r2SCAN+D3(BJ) gives a neutral I self-interstitial in Be1 Cu2 I4 (space group No. 121) (supercell of 35 atoms) a total spin moment per cell of 1 μ_B and a largest local spin magnetic moment μ_spin of 0.185 μ_B.
r2SCAN gives Re incorporated on the Zr sublattice in reidite (zirconium silicate) (space group No. 88) (1 in every 8 substituted) a total spin moment per cell of 1 μ_B and a largest local spin magnetic moment μ_spin of 0.635 μ_B.